Simulation summary

double perovskite La2MgPtO6, Pt antisite on the La site | HSE06 | E(+1/0) - E_VBM 1.13 eV | donor ionization energy (+1/0) 2.77 eV | acceptor ionization energy (0/-1) 1.22 eV | E_CBM - E(0/-1) 2.68 eV | E(-1/-2) - E_VBM 2.89 eV | E_CBM - E(-1/-2) 1.01 eV
c-Si, H at an interstitial site | r2SCAN with HSE06 band edges (remark: further charges may be stable) | E(+1/-1) - E_VBM 0.84 eV | E_CBM - E(+1/-1) 0.31 eV
orthorhombic K3ErSi3O8(OH)2 (Pnma), K-site vacancy, site 8d at 0.14 0.02 0.41 | HSE06 (remark: further charges may be stable; 4f levels left out) | acceptor ionization energy (0/-1) 0.71 eV | E_CBM - E(0/-1) 5.82 eV
rhombohedral KZn4P3 (R-3m), Zn-site vacancy, site 6c at 0 0 0.2 | HSE06 | E(0/-2) - E_VBM 0.35 eV | E_CBM - E(0/-2) 0.85 eV
monoclinic ZrO2 (P21/c), C on O's site next to interstitial F | PBE0 (remark: C_O–F_i(0) can rearrange into a lower defect; the host may rearrange around C_O–F_i(0); C_O–F_i(-1) can rearrange into a lower defect; the host may rearrange around C_O–F_i(-1); C_O–F_i can rearrange into a lower defect) | acceptor ionization energy (0/-1) 3.75 eV
cubic Mg3ZnO4 (P-43m), Co on the Mg site | r2SCAN with HSE06 band edges (remark: further charges may be stable) | E(+2/+1) - E_VBM 0.57 eV | E_CBM - E(+2/+1) 3.89 eV | E(+1/0) - E_VBM 2.17 eV | donor ionization energy (+1/0) 2.29 eV
triclinic Au(SeO3)Cl (P-1), Cl-site vacancy, site 2i at 0.27 0.2 0.43 | HSE06 (remark: further charges may be stable) | E(+1/0) - E_VBM 0.80 eV | donor ionization energy (+1/0) 1.95 eV
monoclinic SiSe2 (P2_1/c), F on the Se site, site 4e at 0.28 0.03 0.62 | r2SCAN+rVV10 with HSE06 band edges | E(+1/-1) - E_VBM 1.85 eV | E_CBM - E(+1/-1) 1.23 eV
wurtzite BeO (P63mc), F on O's site next to interstitial H | HSE06 (remark: some electrons of F_O–H_i(-4) may be the host's own; F_O–H_i(-4) may not be converged) | E(-2/-4) - E_VBM 9.06 eV | E_CBM - E(-2/-4) 0.52 eV
Ga2SbP (I-42d), Si on Ga's site | r2SCAN with HSE06 band edges (remark: further charges may be stable) | E(+1/-1) - E_VBM 1.51 eV | E_CBM - E(+1/-1) 0.09 eV
monoclinic KBaYSi2O7 (P2_1/c), Pr on the Y site | r2SCAN with HSE06 band edges (remark: 4f levels left out) | E(+1/0) - E_VBM 0.90 eV | donor ionization energy (+1/0) 5.59 eV
cubic GaAl3N4 (P-43m), H at an interstitial site | DD-RSH-CAM | E(+1/-1) - E_VBM 3.68 eV | E_CBM - E(+1/-1) 1.81 eV
tetragonal SrS3 (P-42_1m), As on the S site, site 2c at 0 0.5 0.19 | DD-RSH-CAM | E(+1/0) - E_VBM 0.72 eV | donor ionization energy (+1/0) 2.32 eV | acceptor ionization energy (0/-1) 1.60 eV | E_CBM - E(0/-1) 1.45 eV
InGaZnO4 (P2/m), Hf on In's site next to interstitial F, an ordered alloy | PBE0 (remark: Hf_In–F_i(+2) can rearrange into a lower defect; the host may rearrange around Hf_In–F_i(+1); Hf_In–F_i can rearrange into a lower defect) | E(+2/+1) - E_VBM 0.62 eV
orthorhombic P4ON6 (Pnnm), N antisite on the O site | r2SCAN with HSE06 band edges | E(+1/0) - E_VBM 0.37 eV | donor ionization energy (+1/0) 5.65 eV | acceptor ionization energy (0/-1) 1.54 eV | E_CBM - E(0/-1) 4.48 eV
β-Ga2O3, complex of F on the O site and Ge on the Ga site | HSE06 | E(+2/0) - E_VBM 3.68 eV | E_CBM - E(+2/0) 0.50 eV